Calculated properties

Within r2SCAN's bands fitted to HSE06's (with spin-orbit coupling), α-ZnP2 is found to have a band gap used in the calculation (HSE06 with spin-orbit coupling) of 2.18 eV.
SrCr3(P2O7)2 (P21/c) was studied in r2SCAN+U, where its bulk modulus equals 62 GPa.